Be4TeSe3 [P-43m] / DFT-PBE (remark: doubtful: it includes the strain energy of another functional's geometry) / ΔE_mix vs. F4̄3m BeTe and F4̄3m BeSe 31.00 meV atom⁻¹
Be2TeSe [P-4m2] / PW91 (remark: doubtful: it includes the strain energy of another functional's geometry) / ΔE_mix vs. F4̄3m BeTe and F4̄3m BeSe 38.63 meV atom⁻¹